First-principles data

| Crystal | System | Theory | Hirshfeld charge on the P atom [e] | Hirshfeld charge on each methyl ligand [e] | Hirshfeld charge on the ethylmethylamido ligand [e] | Hirshfeld spin population on the P atom | Hirshfeld spin population on each methyl ligand | Hirshfeld spin population on the ethylmethylamido ligand |
|---|---|---|---|---|---|---|---|---|
| gaseous PMe2(NEtMe)⁺ | doublet, cation of: (ethylmethylamino)dimethylphosphine | ωB97X-D3(BJ) | 0.40 | 0.13 | 0.33 | 0.49 | 0.07 | 0.35 |